Calculated properties

## ordered Sc2P0.5As0.5Bi [P2/m, No. 10]
MACE-MPA-0 (machine-learned potential) results
volume: 23 Å³ per atom

## TiPt2S5Se [Cm, No. 8], uniaxial strain ∥ [100]: +0.75%
r2SCAN+D3(BJ) results
lattice constant a: 12.88 Å
lattice constant b: 3.521 Å
lattice constant c: 7.971 Å
density: 6.424 g/cm³
mean distance to the nearest neighbour: 2.380 Å
shortest distance from Ti to its first shell of neighbours: 2.337 Å

## Y2SnTe4 [P-1, No. 2], chemically ordered, C2/m
HSE06 results
volume: 36 Å³ per atom

## KNaBeGeBr6 [R3, No. 146]
PBEsol results
volume: 32 Å³ per atom